Simulation summary

| crystal | symmetry | method | cell volume per atom [Å^3/atom] |
|---|---|---|---|
| MoAu₄Te₄ | P1 | r²SCAN+rVV10 | 23.7 |
| ZnCrP₂ | P6₃/mmc | r²SCAN | 15.1 |
| MoMn₃O₆ | R3 | r²SCAN+U | 11.4 |
| SnAl₂Mn | P1̄ | r²SCAN | 19.6 |